r²SCAN gives S diffusion along the Σ3(111)[1$\bar{1}$0] symmetric tilt GB in fcc Cu (remark: this method missed its lab check) a sum of migration energy along [1$\bar{1}$0] and any defect formation energy of 1.47 eV, a sum of migration energy along [11$\bar{2}$] and any defect formation energy of 1.47 eV, an activation energy difference relative to bulk diffusion, along the easiest direction of 0.00 eV and an effective boundary activation energy with segregation, Q$_{gb}$ + E$_{seg}$, minus the bulk activation energy (lowest-Q direction) of -0.01 eV. RPBE gives H diffusion along the Σ3 (111)[1-10] symmetric tilt grain boundary in bcc Mo (remark: the same calculation in r2SCAN missed its lab check) a sum of migration energy along [1$\bar{1}$0] and any defect formation energy of 0.55 eV, a sum of migration energy along [11$\bar{2}$] and any defect formation energy of 0.55 eV, an activation energy difference relative to bulk diffusion, along the easiest direction of 0.39 eV and an effective boundary activation energy with segregation, Q$_{gb}$ + E$_{seg}$, minus the bulk activation energy (lowest-Q direction) of -0.49 eV. GGA-PBEsol gives oxygen grain boundary diffusion in fcc rhodium at the Σ9 (114)[1$\bar{1}$0] symmetric tilt GB (remark: the same calculation in r2SCAN missed its lab check) a sum of migration energy along [1$\bar{1}$0] and any defect formation energy of 1.00 eV, a sum of migration energy along [22$\bar{1}$] and any defect formation energy of 1.72 eV, an activation energy difference relative to bulk diffusion, along the easiest direction of -0.48 eV and an effective boundary activation energy with segregation, Q$_{gb}$ + E$_{seg}$, minus the bulk activation energy (lowest-Q direction) of -1.78 eV. RPBE gives diffusion of Se along the fcc Ag Σ5 (310)[001] symmetric tilt GB (remark: the same calculation in r2SCAN missed its lab check) a sum of migration energy along [1$\bar{3}$0] and any defect formation energy of 0.75 eV. GGA-PBEsol predicts that Al self-diffusion in bulk fcc Al (remark: the same calculation in r2SCAN missed its lab check) has a diffusion activation energy Q, including any defect formation of 1.39 eV. r²SCAN gives chromium grain boundary diffusion in fcc gold at the Σ9 (221)[1$\bar{1}$0] symmetric tilt GB (remark: this method missed its lab check) a sum of migration energy along [1$\bar{1}$0] and any defect formation energy of 0.98 eV and a sum of migration energy along [11$\bar{4}$] and any defect formation energy of 1.01 eV.